{"formula": "CsKSeF6", "sg": "No. 149", "case": "neutral interstitial K, simulation box of 27 atoms", "xc": "HSE06 hybrid DFT", "total magnetic moment per cell [Bohr magnetons]": 1, "largest on-site spin moment [Bohr magnetons]": 0.187}
{"formula": "strontium aluminum niobate", "sg": "No. 225", "case": "As replacing O, 1/24 substitution", "xc": "PBEsol+SOC", "total magnetic moment per cell [Bohr magnetons]": 0.999, "largest on-site spin moment [Bohr magnetons]": 0.304, "maximum absolute site-resolved orbital moment m_orb [Bohr magnetons]": 0.165}
{"formula": "SrFe2OSe2", "sg": "No. 59", "case": "Ca replacing Sr, 1/4 substitution", "xc": "r2SCAN meta-GGA", "remark": "not the ground state", "total magnetic moment per cell [Bohr magnetons]": 32, "largest on-site spin moment [Bohr magnetons]": 3.364}
{"formula": "Sr2H3NO6", "sg": "No. 189", "case": "Si replacing N, Si doping level: 25%", "xc": "DFT (PBEsol)", "total magnetic moment per cell [Bohr magnetons]": 1, "largest on-site spin moment [Bohr magnetons]": 0.059}
{"formula": "CuCo2As2O8", "sg": "P-1", "case": "Sb substituting for As, 1 in 8", "xc": "r2SCAN meta-GGA", "remark": "doubtful", "total magnetic moment per cell [Bohr magnetons]": 28}
{"formula": "tetragonal platinum(II) sulfide", "case": "Sn replacing S, 1/16 substitution", "xc": "vdW-DF-cx", "remark": "doubtful: the moment doesn't fit the electron count, so bands are partly filled on this k-mesh", "total magnetic moment per cell [Bohr magnetons]": 1.049, "largest on-site spin moment [Bohr magnetons]": 0.143}
{"formula": "SrV2P4O14", "sg": "No. 2", "case": "N replacing O (site 5 of 7), 1/28 substitution", "xc": "DFT (PBEsol)", "total magnetic moment per cell [Bohr magnetons]": 7, "largest on-site spin moment [Bohr magnetons]": 1.598}
{"formula": "CaMg2PAs", "sg": "No. 156", "case": "neutral interstitial Ca, simulation box of 30 atoms", "xc": "HSE06 hybrid DFT", "remark": "doubtful", "total magnetic moment per cell [Bohr magnetons]": 0.500, "largest on-site spin moment [Bohr magnetons]": 0.020}